Calculations on the recoil ejection of Br from the surface of rearranged form of bare monoclinic HfO2(001), then modified (O replaced by 2 Br: 0.9 per nm²) (kick along the outward normal to the Br atom, which has 1 Br-Hf bond to the surface and is outermost, 1.06 nm² cell at 0 K, one trajectory after a recoil of 6.005 eV) with r2SCAN molecular dynamics (remark: the fragment may still share charge with the slab where its flight was stopped) yield a greatest force pulling the Br back of 2.10 eV/Å, a rise of the Br at the greatest force of 0.82 Å, an angle of its flight from the normal (as the Br comes clear) of 21 degrees, a kinetic energy of its lateral motion (as the Br comes clear) of 0.16 eV, a kinetic energy of the slab (as the Br comes clear) of 0.15 eV and a largest displacement in the slab (as the Br comes clear) of 0.60 Å. With r2SCAN molecular dynamics, we obtain for the recoil ejection of Br from the surface of initially bare amorphous InGaZnO4, then modified (added HBr: 3.4 per nm²) (kick along the outward normal to the Br atom, which has 1 Br-In bond to the surface and is outermost, 1.16 nm² cell at 0 K, one trajectory after a recoil of 4.614 eV) (remark: the fragment may still share charge with the slab where its flight was stopped; a learned potential made the glass) a greatest force pulling the Br back of 1.63 eV/Å, a rise of the Br at the greatest force of 0.81 Å, an angle of its flight from the normal (as the Br comes clear) of 26 degrees, a kinetic energy of its lateral motion (as the Br comes clear) of 0.23 eV, a kinetic energy of the slab (as the Br comes clear) of 0.23 eV and a largest displacement in the slab (as the Br comes clear) of 0.80 Å.